Nb5Fe4Au [No. 123]; MACE-MPA-0 (machine-learned potential); wavenumber of the lowest-lying optical phonon at the Brillouin zone centre (negative if imaginary): 23.54 cm^-1
C2H6O6 [No. 14]; rVV10; wavenumber of the lowest-lying optical phonon at the Brillouin zone centre (negative if imaginary): 65.49 cm^-1
Lu3Ga2Al2N7 [No. 160]; PET-OMat-S (machine-learned potential); wavenumber of the lowest-lying optical phonon at the Brillouin zone centre (negative if imaginary): -114.8 cm^-1
LaMnTiGe2 [No. 119]; MACE-MPA-0 (machine-learned potential); wavenumber of the lowest-lying optical phonon at the Brillouin zone centre (negative if imaginary): 107.0 cm^-1
Pb2Sc2S3Po2 [No. 164]; rVV10; wavenumber of the lowest-lying optical phonon at the Brillouin zone centre (negative if imaginary): 13.81 cm^-1
CaCuFeP2 [No. 119]; MACE-MPA-0 (machine-learned potential) (remark: not the ground state); wavenumber of the lowest-lying optical phonon at the Brillouin zone centre (negative if imaginary): 139.8 cm^-1
RbPbP [No. 186]; GGA-PBEsol; wavenumber of the lowest-lying optical phonon at the Brillouin zone centre (negative if imaginary): 28.50 cm^-1
AuCo5Sn6 [P-3m1]; PET-OMat-S (machine-learned potential); wavenumber of the lowest-lying optical phonon at the Brillouin zone centre (negative if imaginary): 53.67 cm^-1
C18H8B2N4O4 [No. 2], under an applied pressure of 1 GPa; CHGNet 0.3.0+D3(BJ) (machine-learned potential); wavenumber of the lowest-lying optical phonon at the Brillouin zone centre (negative if imaginary): -37.06 cm^-1
ZrBi [No. 198]; PET-OMAD-S (machine-learned potential); wavenumber of the lowest-lying optical phonon at the Brillouin zone centre (negative if imaginary): 72.27 cm^-1
Cd3Be2Se5 [No. 44]; PET-OMAD-S (machine-learned potential); wavenumber of the lowest-lying optical phonon at the Brillouin zone centre (negative if imaginary): 38.55 cm^-1
MgBeSi2P4 [No. 82]; GGA-PBEsol; wavenumber of the lowest-lying optical phonon at the Brillouin zone centre (negative if imaginary): 130.5 cm^-1
monoclinic Ba2BiTaO6; GGA-PBEsol; wavenumber of the lowest-lying optical phonon at the Brillouin zone centre (negative if imaginary): 63.05 cm^-1; average high-frequency dielectric constant: 5.699; zero-frequency electronic refractive index (directional average): 2.387
Ni3AgSn2Bi [No. 8]; MACE-MPA-0 (machine-learned potential); wavenumber of the lowest-lying optical phonon at the Brillouin zone centre (negative if imaginary): 53.25 cm^-1
Mn3MoO6 [R-3]; MACE-MPA-0 (machine-learned potential); wavenumber of the lowest-lying optical phonon at the Brillouin zone centre (negative if imaginary): 65.95 cm^-1
NiCo6Ag [P4/mmm]; MACE-MPA-0 (machine-learned potential); wavenumber of the lowest-lying optical phonon at the Brillouin zone centre (negative if imaginary): 95.02 cm^-1
CuPtO3 [No. 65]; MACE-MPA-0 (machine-learned potential); wavenumber of the lowest-lying optical phonon at the Brillouin zone centre (negative if imaginary): 84.00 cm^-1
ScCd2Zn [No. 225]; PET-MAD-S 1.6 (machine-learned potential); wavenumber of the lowest-lying optical phonon at the Brillouin zone centre (negative if imaginary): 114.1 cm^-1
In2Al3AsBi4 [No. 160]; PET-MAD-S 1.6 (machine-learned potential); wavenumber of the lowest-lying optical phonon at the Brillouin zone centre (negative if imaginary): 24.82 cm^-1
Li2HCl [R-3m], +1% biaxial strain in the (0001) plane; WC; wavenumber of the lowest-lying optical phonon at the Brillouin zone centre (negative if imaginary): 219.7 cm^-1
TaIr7 [No. 225]; PET-OMat-S (machine-learned potential); wavenumber of the lowest-lying optical phonon at the Brillouin zone centre (negative if imaginary): 94.87 cm^-1
Ni2PbGa2 [No. 194]; HSE06; wavenumber of the lowest-lying optical phonon at the Brillouin zone centre (negative if imaginary): 58.88 cm^-1
Sr2MoCdO6 [No. 225]; GGA-PBEsol; wavenumber of the lowest-lying optical phonon at the Brillouin zone centre (negative if imaginary): -192.9 cm^-1
Pt5FeZn4 [P4/mmm]; PET-OMat-S (machine-learned potential); wavenumber of the lowest-lying optical phonon at the Brillouin zone centre (negative if imaginary): 39.23 cm^-1